Formula  Space group  Case  Theory  Result
WHfEuKO₆  F-43m  P = 6 GPa  PBEsol  cell length a 7.944 Å; density ρ 8.605 g/cc; mean nearest-neighbour (NN) spacing 2.118 Å; shortest center-to-vertex distance in the Hf coordination polyhedron 2.040 Å; maximum first-shell Hf–neighbour separation r_max 2.040 Å; ΔV/V_0 -2.895 %
Ti2Ta2Co5Ni  P4/mmm  -  PBE  density ρ 10.17 g/cc; mean nearest-neighbour (NN) spacing 2.565 Å; cell length a 3.061 Å; unit-cell parameter c 14.14 Å; average distance from the Ta site to its 9 nearest neighbors 2.597 Å